Simulation summary

transition-state theory on rev-vdW-DF2//r2SCAN+rVV10 run on clean Ru(0001), triisobutylaluminium adsorbed on a full inhibitor layer of aniline (bound by aniline → C6H6N* + ½ H2; 1.9 per nm²), less one molecule per cell,, 1.57 nm² surface unit cell, gas-phase pressure of 10 Pa (remark: not checked against measurements; with estimated vibrations) finished: log10 of the equilibrium fractional coverage by the intact molecule, ignoring reactions (250 °C) = 0.0
transition-state theory on rev-vdW-DF2//r2SCAN+rVV10 run on amorphous HfO2 surface bearing 6.7 OH groups per nm², (cyclopentadienyl)tris(dimethylamido)hafnium adsorbed on a full inhibitor layer of benzotriazole (bound by benzotriazole + OH* → C6H4N3* + H2O; 4.2 per nm²), 1.19 nm² surface unit cell, gas-phase pressure of 10 Pa (remark: not checked against measurements; one patch of a glass that a learned potential made; with estimated vibrations) finished: log10 of the equilibrium fractional coverage by the intact molecule, ignoring reactions (250 °C) = -8.1
transition-state theory on rev-vdW-DF2//r2SCAN+rVV10 run on W(110) with a (2×1) overlayer of 0.5 ML O in threefold hollow sites, MoO2Cl2 adsorbed on a full inhibitor layer of aniline (bound by aniline → C6H6N* + ½ H2; 3.5 per nm²), 1.70 nm² surface unit cell, gas-phase pressure of 10 Pa (remark: not checked against measurements; with estimated vibrations) finished: log10 of the equilibrium fractional coverage by the intact molecule, ignoring reactions (400 °C) = -10.9
transition-state theory on optB88-vdW//r2SCAN+rVV10 run on clean Cu(111), bis(ethylcyclopentadienyl)ruthenium adsorbed on a full inhibitor layer of 1,2,4-triazole (bound by triazole → C2H2N3* + ½ H2; 5.4 per nm²), less one molecule per cell,, 1.48 nm² surface unit cell, gas-phase pressure of 10 Pa (remark: not checked against measurements; with estimated vibrations) finished: log10 of the equilibrium fractional coverage by the intact molecule, ignoring reactions (250 °C) = -6.1
transition-state theory on r2SCAN+rVV10 run on bare Mo(110), Si(NCO)4 adsorbed on a full inhibitor layer of butanethiol (bound by BuSH → C4H9S* + ½ H2; 5.9 per nm²), less one molecule per cell,, 1.54 nm² cell, gas at 10 Pa (remark: not checked against measurements; with estimated vibrations) finished: log10 of the equilibrium fractional coverage by the intact molecule, ignoring reactions (250 °C) = -9.9
transition-state theory on rev-vdW-DF2//r2SCAN+rVV10 run on amorphous WO3 with 4.1 OH per nm² (a model of tungsten's native oxide), carrying the product of O-H* + RuCpEt(CO)2 → O-Ru(C5H5)(CO)2* + C2H6, H2 adsorbed, 1.46 nm² surface unit cell, gas-phase pressure of 10 Pa (remark: not checked against measurements; one patch of a glass that a learned potential made; the precursor's own reaction is doubtful) finished: log10 of the equilibrium fractional coverage by the intact molecule, ignoring reactions (250 °C) = -8.2
transition-state theory on HSE06-D3(BJ)//r2SCAN+rVV10 run on methylated amorphous SiO2 with 2.8 Si-CH3/nm² and 1.4 OH/nm² (model of SiOCH), triisobutylaluminium adsorbed on a full inhibitor layer of (dimethylamino)trimethylsilane (bound by SiMe3(NMe2) + H* → SiC3H9* + C2H7N; 0.7 per nm²), 1.45 nm² surface unit cell, gas-phase pressure of 10 Pa (remark: not checked against measurements; one patch of a glass that a learned potential made; the slab may have a lower form; with estimated vibrations) finished: log10 of the equilibrium fractional coverage by the intact molecule, ignoring reactions (250 °C) = -6.9
transition-state theory on rev-vdW-DF2//r2SCAN+rVV10 run on clean TiN(100), hydridodimethylaluminium adsorbed on a full inhibitor layer of aniline (bound by aniline → C6H6N* + ½ H2; 4.5 per nm²), less one molecule per cell,, 1.78 nm² surface unit cell, gas-phase pressure of 10 Pa (remark: not checked against measurements; with estimated vibrations) finished: log10 of the equilibrium fractional coverage by the intact molecule, ignoring reactions (250 °C) = 0.0